First-principles data

rhombohedral molybdenum disulfide, Ru replacing Mo by DD-RSH-CAM (remark: a lower state may be missing) => zero phonon line (hole capture at charge -1) 1.04 eV, relaxation energy (hole capture at charge -1) 0.12 eV, mean phonon energy (hole capture at charge -1) 29 meV, lower bound on the Huang Rhys factor (hole capture at charge -1) 4.3, classical barrier to nonradiative capture (hole capture at charge -1) 1.67 eV, emission peak if radiative (hole capture at charge -1) 0.91 eV